Computed values

HSE06 run on CeSbTe, (001) surface slab, approximately 9 Å thick, with S on the outermost Te sites (remark: doubtful) finished: computed band gap E_g = 0.36 eV